Calculated properties

compound	space group	theory	energy per atom referenced to the NiAs-type structure [meV atom⁻¹]
VP	I41md	MS2	-4.49
zinc-blende magnesium selenide	-	DFT (r2SCAN)	-20.73